Computed values

Formula	Symmetry	Method	Result
Hf2WPd	P4/mmm	PBEsol	Debye temperature from elastic wave velocities 265.1 K
BaCaCdO3	Cmcm	r²SCAN	calculated band gap 2.5 eV